First-principles data

Nb4P5 [I4/m, #87] by DFT (LDA) -> electronic density of states near the Fermi level (within about 0.2 eV) 0.573 states/eV per atom